Computed values

## Cs₂Ra₂SbBr₃ (R-3m)
r2SCAN+rVV10 results
net magnetization: 0.00 μ_B/atom

## LuScF₆ (Fm-3m)
DD-r2SCANH with spin-orbit coupling results
theoretical E_g: 13.25 eV

## CsGaS₂-mC16
r2SCAN+rVV10 results
E_f: -1.25 eV/atom

## CoFe₂VO₆ (R3)
r2SCAN results
calculated density: 5.33 g cm⁻³
E_coh per atom: 5.42 eV/atom
density of states at the Fermi level: 0.391 per eV per atom